Calculated properties

RhSi (space group Pnma), free-standing 0.93 nm thick (010) film, 6 atomic layers, 300 K, current along [001]; r2SCAN (remark: not checked against measurements); ballistic conductance per width G/W at -0.2 eV relative to the Fermi level 2.58 G₀/nm; ballistic conductance per width G/W at -0.1 eV relative to the Fermi level 2.24 G₀/nm; ballistic conductance per width G/W at +0.1 eV relative to the Fermi level 2.29 G₀/nm; ballistic conductance per width G/W at +0.2 eV relative to the Fermi level 2.61 G₀/nm
TiSi$_2$ (titanium disilicide) (space group Fddd), unsupported (111) film with a thickness of 0.87 nm, made, with a the shortest axis and c the longest, 14 atomic layers, both faces Si-terminated and cut 0.28 Å above the next Si layer, with 4.4 O atoms/nm² adsorbed in an ordered layer on the top face, 300 K, current along [1-10]; RPBE on rescaled r2SCAN geometries (remark: not checked against measurements; partly reconstructed from the ideal cut); ballistic electrical conductance per unit transverse length 4.33 G₀/nm; area-specific ballistic conductance G$_{bal}$/A 0.383 ×10¹⁵ S/m²; ballistic conductance per unit area normalised by its bulk value 0.624; conductivity ratio σ/σ$_{bulk}$ assuming equal, constant relaxation times 0.302
Al$_3$Zr (zirconium trialuminide) (space group I4/mmm), unsupported (101) film with a thickness of 2 nm, made, D023 structure, 41 atomic layers, both faces Al-terminated and cut 0.49 Å above the next Al layer, 300 K, current along [1-1-1]; RPBE on rescaled r2SCAN geometries (remark: not checked against measurements); ballistic electrical conductance per unit transverse length 5.77 G₀/nm; area-specific ballistic conductance G$_{bal}$/A 0.221 ×10¹⁵ S/m²; ballistic conductance per unit area normalised by its bulk value 0.726; conductivity ratio σ/σ$_{bulk}$ assuming equal, constant relaxation times 0.304
Ni$_2$Al$_3$ (space group P$\bar{3}$m1), unsupported (10$\bar{1}$0) film with a thickness of 1.8 nm, made, 16 atomic layers, both faces Al-terminated, 300 K, current along [1-210]; RPBE on rescaled r2SCAN geometries (remark: not checked against measurements); ballistic electrical conductance per unit transverse length 11.8 G₀/nm; area-specific ballistic conductance G$_{bal}$/A 0.499 ×10¹⁵ S/m²; ballistic conductance per unit area normalised by its bulk value 0.866; conductivity ratio σ/σ$_{bulk}$ assuming equal, constant relaxation times 0.738
AuAl$_2$ (gold dialuminide) (space group Fm$\bar{3}$m), unsupported (111) film with a thickness of 0.69 nm, made, 6 atomic layers, both faces Al-terminated and cut 0.87 Å above the next Au layer, 300 K, current along [1-21]; r2SCAN (remark: not checked against measurements); ballistic conductance per width G/W at -0.2 eV relative to the Fermi level 6.86 G₀/nm; ballistic conductance per width G/W at -0.1 eV relative to the Fermi level 6.20 G₀/nm; ballistic conductance per width G/W at +0.1 eV relative to the Fermi level 7.75 G₀/nm; ballistic conductance per width G/W at +0.2 eV relative to the Fermi level 6.85 G₀/nm
PtAl2 (space group Fm-3m), free-standing 2.92 nm thick (110) film, 14 atomic layers, 300 K, current along [1-10]; RPBE on rescaled r2SCAN geometries (remark: not checked against measurements); ballistic conductance per width G/W at -0.2 eV relative to the Fermi level 25.6 G₀/nm; ballistic conductance per width G/W at -0.1 eV relative to the Fermi level 26.1 G₀/nm; ballistic conductance per width G/W at +0.1 eV relative to the Fermi level 25.7 G₀/nm; ballistic conductance per width G/W at +0.2 eV relative to the Fermi level 26.6 G₀/nm
ZrSi2 (space group Cmcm), free-standing 1.73 nm thick (010) film, 11 atomic layers, both faces Si-terminated and cut 2.14 Å above the next Zr layer, 300 K, current along [001]; r2SCAN (remark: not checked against measurements); ballistic electrical conductance per unit transverse length 12.1 G₀/nm; area-specific ballistic conductance G$_{bal}$/A 0.539 ×10¹⁵ S/m²; ballistic conductance per unit area normalised by its bulk value 1.44; conductivity ratio σ/σ$_{bulk}$ assuming equal, constant relaxation times 1.20
Ti (titanium) (space group P6$_3$/mmc), unsupported (0001) film with a thickness of 3.01 nm, made, 13 atomic layers, 300 K, current along [11-20]; PBEsol on rescaled r2SCAN geometries (remark: not checked against measurements; functionals differ widely on its moments); ballistic electrical conductance per unit transverse length 28.7 G₀/nm; area-specific ballistic conductance G$_{bal}$/A 0.746 ×10¹⁵ S/m²; ballistic conductance per unit area normalised by its bulk value 1.14; conductivity ratio σ/σ$_{bulk}$ assuming equal, constant relaxation times 0.975; majority-spin fraction of the ballistic conductance 50 %
PdSi (palladium monosilicide) (space group Pnma), unsupported (010) film with a thickness of 1.21 nm, made, 7 atomic layers, 300 K, current along [001]; PBEsol on rescaled r2SCAN geometries (remark: not checked against measurements); ballistic electrical conductance per unit transverse length 6.08 G₀/nm; area-specific ballistic conductance G$_{bal}$/A 0.392 ×10¹⁵ S/m²; ballistic conductance per unit area normalised by its bulk value 0.847; conductivity ratio σ/σ$_{bulk}$ assuming equal, constant relaxation times 0.532
Co (cobalt metal) (space group P6$_3$/mmc), unsupported (0001) film with a thickness of 0.79 nm, made, 4 atomic layers, with 9.6 H atoms/nm² adsorbed in an ordered layer on the top face, 300 K, current along [11-20]; RPBE on rescaled PBEsol geometries (remark: not checked against measurements); ballistic electrical conductance per unit transverse length 9.99 G₀/nm; area-specific ballistic conductance G$_{bal}$/A 0.954 ×10¹⁵ S/m²; ballistic conductance per unit area normalised by its bulk value 0.895; conductivity ratio σ/σ$_{bulk}$ assuming equal, constant relaxation times 0.755; majority-spin fraction of the ballistic conductance 46 %
Pt$_2$Si (diplatinum silicide) (space group I4/mmm), unsupported (001) film with a thickness of 0.7 nm, made, 5 atomic layers, both faces Si-terminated, 300 K, current along [010]; r2SCAN (remark: not checked against measurements); ballistic electrical conductance per unit transverse length 5.76 G₀/nm; area-specific ballistic conductance G$_{bal}$/A 0.641 ×10¹⁵ S/m²; ballistic conductance per unit area normalised by its bulk value 1.29; conductivity ratio σ/σ$_{bulk}$ assuming equal, constant relaxation times 0.785
Nb (columbium) (space group Im$\bar{3}$m), unsupported (110) film with a thickness of 0.7 nm, made, 3 atomic layers, with 6.4 H atoms/nm² adsorbed in an ordered layer on the top face, 300 K, current along [1-1-1]; r2SCAN (remark: not checked against measurements); ballistic conductance per width G/W at -0.2 eV relative to the Fermi level 10.3 G₀/nm; ballistic conductance per width G/W at -0.1 eV relative to the Fermi level 10.3 G₀/nm; ballistic conductance per width G/W at +0.1 eV relative to the Fermi level 10.1 G₀/nm; ballistic conductance per width G/W at +0.2 eV relative to the Fermi level 10.7 G₀/nm